PET-MAD-S 1.6 (machine-learned potential) gives monoclinic Ag₄In₂SbAsSe₈ (Cm, monoclinic) a cell volume per atom of 27.9 Å^3/atom.

r2SCAN meta-GGA gives Si-site Al (Al_Si) in tetragonal LaIrSiN (P4/nmm, tetragonal) (substitution level 1/8) a unit cell dimension a of 4.030 Å, a c lattice constant of 8.224 Å, an average distance from the dopant site to its nearest neighbor of 1.841 Å and a volumetric strain based on volume per atom of 0.709 %.

r2SCAN+SOC gives the orthorhombic Hf₂ZrRhAu₂Al₃ (010) surface (Amm2, orthorhombic) (5.8 Å thick film) a density of states N(E) averaged over approximately EF ± 0.2 eV of 0.695 states/eV per atom.

BLYP predicts that Ti6CuRhPt4 (I4/mmm) (remark: doubtful: it includes the strain energy of another functional's geometry) has a mixing enthalpy with respect to P4/mmm Ti₃RhPt₂ and P4/mmm Ti₃CuPt₂ of -5.513 meV/atom.